Simulation summary

| formula | symmetry | system | method | remark | result |
|---|---|---|---|---|---|
| InGaZnO4 with an amorphous structure | - | O atom (bonded to 1 In, 1 Ga and 1 Zn; 2.75 Å from the defect) at an O vacancy holding one H (charge -1; as H on metal; the missing O was bonded to 1 Ga and 2 Zn; nearest metals Zn at 1.9 Å, Ga at 2.0 Å, Zn at 2.1 Å, Ga at 2.6 Å and Zn at 2.9 Å) | r2SCAN meta-GGA | such values missed their lab check; a learned potential made the glass; metals trap two of the electrons, and in HSE06 such forms are almost never as stable as charge +1; includes a lasting rearrangement of the glass | quadrupole coupling C_Q of ¹⁷O 3.39 MHz; field-gradient asymmetry η 0.32 |
| methyl-terminated amorphous SiO2 with residual OH (2.8 Si-CH3 and 1.4 OH per nm²), a model of SiOCH | - | bis(ethylcyclopentadienyl)ruthenium adsorbed on a full inhibitor layer of (dimethylamino)dimethyl(3,3,3-trifluoropropyl)silane (bound by SiMe2(C2H4CF3)(NMe2) + H* → SiC5H10F3* + C2H7N; 0.7 per nm²), 1.45 nm² cell | r2SCAN+rVV10 | not checked against measurements; one patch of a glass that a learned potential made; the slab may have a lower form | molecular adsorption energy (negative if bound) -0.71 eV |
| Ge on Se's site in free-standing monolayer 1T-PtSe2 | - | - | rev-vdW-DF2 | an unsure charge correction; such values missed their lab check | transition level above valence band (-1/-2) 2.00 eV; transition level below conduction band (-1/-2) -0.69 eV; transition level relative to the vacuum level (-1/-2) -3.87 eV |
| Si(001)–SiO2 interface model 4 | - | Si atom (bonded to 1 H at 1.46 Å and 3 O at 1.63 to 1.66 Å; 3.8 Å into the amorphous SiO2 from the interface) in a stack | HSE06 hybrid DFT | one small model of the interface | intrinsic-atomic-orbital (IAO) charge of Si (ground state) 1.55 e |
| bare TiN(100) surface | - | reaction MoCl5 → MoCl4* + Cl* at a full inhibitor layer of ethanol (bound by EtOH → C2H5O* + ½ H2; 6.7 per nm²), less one molecule per cell,, 1.78 nm² cell | optB88-vdW//r2SCAN+rVV10 | not checked against measurements; from a constrained structure, not a true saddle | transition-state energy (relative to the separated reactants) -1.82 eV; activation barrier (from the adsorbed state) 0.61 eV; shift of the transition-state energy by the inhibitor (inhibited less uninhibited surface, each at its best site) 3.25 eV |
| [CH3][N]1[Si]2[N]([CH3])[C]12[CH3] adsorbed on Co(0001) | - | - | rev-vdW-DF2 | - | net Bader charge on the adsorbate 0.54 e; work function change on adsorption (one adsorbate per 0.85 nm²) -2.27 eV; highest harmonic wavenumber of the adsorbate 3045 cm-1 |
| amorphous Ga2O3 | - | O atom (bonded to 3 Ga; 3.27 Å from the defect) (the lower in coupling of 2 such) at interstitial H (charge +1; as a hydroxyl; nearest metals Ga at 2.4 Å, Ga at 2.5 Å, Ga at 2.6 Å, Ga at 2.7 Å and Ga at 3.2 Å) | r2SCAN meta-GGA | such values missed their lab check; a learned potential made the glass | quadrupole coupling C_Q of ¹⁷O -2.66 MHz; field-gradient asymmetry η 0.48 |
| free-standing defect-free graphene with one Cr adatom, at 4% biaxial tensile strain | - | - | HSE06+rVV10 on r2SCAN+rVV10 geometries | not checked against measurements; assumes that the spin changes freely | barrier to pass through the sheet from where it lands 6.47 eV |
| gas-phase dissociative ionization e⁻ + MoOCl(OtBu) → MoOCl + OtBu⁺ (rearranged) + 2 e⁻ | - | - | PBE0-D3(BJ)//ωB97X-D3(BJ) | not checked against measurements | thermochemical threshold energy at 0 K 10.05 eV |
| As on S's site in free-standing monolayer 2H-MoS2 | - | - | HSE06 hybrid DFT | the spin is unsure; such sites, shapes and spins missed their lab check | net spin moment (charge +1) 2 μB |
| gas-phase dissociative ionization e⁻ + Ni(CO)3(NMe3) → Ni(CO)3⁺ + NMe3 + 2 e⁻ | - | - | ωB97M-V//ωB97X-D3(BJ) | not checked against measurements; far from the other functionals; the double hybrid and the other functionals disagree | thermochemical threshold energy at 0 K 8.25 eV |
| the reaction Co(Me-amd)2(g) + 2 SiH3CH3(g) → CoSi2(s) + 2 CH3NC(CH3)NCH2(g) + C2H4(g) + 5 H2(g) | - | Me-amd: N,N'-dimethylacetamidinate | ωB97M-V with measured sublimation enthalpies and rev-vdW-DF2's formation energy of the solid | this method missed its lab check | reaction enthalpy at 298 K 1.61 eV |
| amorphous In-Ga-Zn-O (In:Ga:Zn = 2:3:1) | - | Ga atom (bonded to 5 O; 2.73 Å from the defect) at an O vacancy (charge 0; the missing O was bonded to 1 In and 2 Ga; nearest metals Ga at 1.5 Å, Ga at 1.5 Å, In at 2.3 Å, Ga at 2.7 Å and Ga at 3.5 Å) | LAK on r2SCAN geometries | such values missed their lab check; a learned potential made the glass | quadrupole coupling C_Q of ⁷¹Ga -9.9 MHz |
| substrate-free HfO2 film 7 cation layers thick, cut parallel to the (001) plane of the monoclinic P21/c crystal | - | bare | r2SCAN+rVV10 | not checked against measurements; the k-mesh can miss a band edge | ionisation energy (mean of both faces) 7.39 eV; electron affinity (mean of both faces) 3.21 eV; computed band gap (counting any surface states) 4.18 eV |
| 1T-HfS2 monolayer, free-standing, with one top-side S point vacancy and one Sb atom | - | at the transition state for passing through | r2SCAN+rVV10 | - | height above the sheet's mid-plane -0.67 Å; Bader charge of Sb -0.15 e; shortest Sb-S distance 2.54 Å; shortest Sb-Hf distance 2.71 Å; deformation energy of the sheet 4.61 eV |
| ScCl3* + Al* → ScCl2* + AlCl* on the Al/Sc-terminated Al3Sc(111) surface | - | - | r2SCAN+rVV10//rev-vdW-DF2 | this method puts whole depositions too far uphill | reaction energy (each species adsorbed separately) 0.68 eV |
| Si–O bond scission by the OH⁻ ion in water for the SiH3–OSiH3 cluster model of hydrogen silsesquioxane (HSQ) | - | 3 further explicit waters, etchant at 1 mol/L, associative path | DLPNO-CCSD(T)/CBS//B3LYP-D4 plus ωB97M-V/SMD solvation | this method missed its lab check; rough, as its top isn't a saddle | Gibbs energy barrier at 25 °C (largest rise from the reactants or any minimum reached first) 39.1 kJ/mol; log10 of the Eyring rate per bond in s⁻¹ (25 °C, 1 mol/L of etchant) 5.9 |
| cubic VRh3 | Pm-3m | r2SCAN structure | PBEsol + Boltzmann transport with a constant mean free path | not checked against measurements | transverse orbital magnetoresistance Δρ/ρ (averaged over three axes, with field times mean free path at 100 T nm) 0.49 %; transverse orbital magnetoresistance Δρ/ρ (averaged over three axes, with field times mean free path at 1000 T nm) 24 %; longitudinal orbital magnetoresistance Δρ/ρ (averaged over three axes, with field times mean free path at 100 T nm) 0.10 %; longitudinal orbital magnetoresistance Δρ/ρ (averaged over three axes, with field times mean free path at 1000 T nm) 2.4 % |
| Pca2_1 HfO2 with 12.5 cat.% Al filling consecutive cation layers one by one along the a axis and compensating V_O on 3.12% of O sites | - | stress-free, Hf28Al4O62 cell, uniform polarization reversal through the tetragonal structure | DFT-LDA | not checked against measurements; the tetragonal structure is distorted | switching barrier 55.5 meV per formula unit; energy of the reversed state relative to the start, with the dopants left in place 14.6 meV per formula unit; spontaneous polarization (half the charge switched along c) 41.6 μC/cm² |
| gaseous BMe2(SiH3) | - | - | PBE0-D3(BJ) | - | dipole moment 1.36 D; HOMO energy -7.60 eV; computed HOMO-LUMO gap 6.27 eV; zero-point energy 263.8 kJ/mol; standard entropy at 298 K 356 J/(mol K); harmonic wavenumber of the strongest infrared band 2193 cm-1 |
| HCOOH(a) → COOH(a) + H(a) on the Mo(110) surface with a preadsorbed chlorine density of 5.3 atoms/nm² | - | 1.12 nm² cell | harmonic transition-state theory on rev-vdW-DF2 | this method missed its lab check on clean surfaces' barriers; the barrier may be too high, as the path starts above the reactants' lowest state; the layer rearranges into a higher form than its reference, and a lower one may exist; any barrier to entering the layer is left out | log10 of the reaction probability per collision from the gas (300 °C, if the layer doesn't block it) 0.0 |
| amorphous Si2N2O surface model with NH2, OH and NH groups at respective areal densities of 1.7, 3.4 and 3.4 nm⁻² | - | HfCl4 adsorbed, 1.18 nm² cell | r2SCAN+rVV10 | not checked against measurements; includes a surface proton's move; one patch of a glass that a learned potential made; the slab has a lower form | molecular adsorption energy (negative if bound) -1.88 eV |
| initially clean Ge(100)-p(2×2) with buckled dimers after adsorption of 4.7 F atoms per nm² | - | 1.28 nm² cell | RPBE//r2SCAN+rVV10 | r2SCAN+rVV10 missed its lab check on level shifts | shift of the vacuum level from the unmodified surface (against the potential deep in the slab) 1.66 eV |
| the gas-phase dissociation MoS → Mo + S | - | - | ωB97M-V//ωB97X-D3(BJ) | not checked against measurements | bond dissociation energy at 0 K 3.65 eV |
| a-Al2O3 with a surface OH coverage of 7.2 per nm² | - | reaction SiH3Me → SiH2Me* + H* (SiH3Me = methylsilane), 1.11 nm² cell | r2SCAN+rVV10 | one patch of a glass that a learned potential made; the slab has a lower form | Bader charge of the reacting O atom at the transition state -1.57 e; Bader charge of the reacting Al atom at the transition state 2.57 e; Bader charge of the reacting Si atom at the transition state 2.91 e; Bader charge of the reacting H atom at the transition state -0.77 e |
| A-La2O3 | - | point defect H_i, charge 0, spin 1/2, about D3d symmetry, nucleus: O with 4 La at 2.35 to 2.44 Å and 1 H at 2.47 Å, 2.47 Å from the atom with the most spin, mean of 6 alike | r2SCAN on HSE06 geometries | this charge is never the stable one; in a test radical the isotropic part was over 25% off the all-electron value | isotropic ¹⁷O hyperfine coupling a -14.0 MHz; axial ¹⁷O hyperfine coupling b (A∥ = a + 2b) -10.1 MHz |
| clean (111) surface of platinum | - | one impact of a neutral 14.3 eV Xe atom, incident at 45° from the normal, on a line that passes 1.17 Å from Pt at the top and 1.94 Å from Pt at the top, slab at 0 K, at the moment of the greatest force on the projectile | r2SCAN meta-GGA | not checked against measurements; one trajectory, not a mean | potential energy (relative to the slab at rest and the projectile far away) 5.95 eV |
| an isolated pair of neutral Sb and Pt atoms | - | lowest electronic state found, head-on collision, by centre-of-mass energy | scalar-relativistic PBE0 | not checked against measurements; lacks spin-orbit coupling, which matters here | distance of closest approach (at 1 eV) 1.909 Å; distance of closest approach (at 3 eV) 1.846 Å; distance of closest approach (at 10 eV) 1.706 Å; distance of closest approach (at 30 eV) 1.518 Å; distance of closest approach (at 100 eV) 1.264 Å |
| RhCl(CO)(a) → RhCl(a) + CO(a), RhAl(110), Al/Rh termination | - | - | RPBE//rev-vdW-DF2 | this method puts whole depositions too far uphill | reaction energy (each species adsorbed separately) 0.47 eV |
| substitutional Mo on Si sites at the MoSi2(110)/TiN(111) interface (tetragonal MoSi2, N-terminated TiN) | - | substituting for Si 1.2 Å from the interface plane, one antisite atom per 0.71 nm², matched at 4:9 surface cells, rotated by 0.1°, TiN strained by 0.9% and 0.6% | r2SCAN meta-GGA | not checked against measurements; an idealized interface, with no sites tried inside the TiN | segregation energy from a substitutional site in bulk MoSi2 (negative if bound) -2.75 eV |
| ZB InP | - | point defect Y_In, neutral, 1e20 defects/cm³ | HSE06 (partly with r2SCAN force constants) + T-matrix and Boltzmann transport | the same calculation in r2SCAN missed its lab check | lattice thermal conductivity at 200 K 43.0 W/(m K); lattice thermal conductivity at 400 K 24.0 W/(m K); lattice thermal conductivity at 600 K 16.5 W/(m K) |
| cubic Cu | Fm-3m | migration of the Si_Cu–v_Cu pair, path: the lowest for long-range travel | DFT (PBEsol) | a rival form or path lies close; this method missed its lab check | lowest principal value of the saddle's elastic dipole less the ground state's orientation average (positive if it expands the crystal) -0.8 eV; middle principal value of the saddle's elastic dipole less the ground state's orientation average (positive if it expands the crystal) 0.8 eV; highest principal value of the saddle's elastic dipole less the ground state's orientation average (positive if it expands the crystal) 5.5 eV |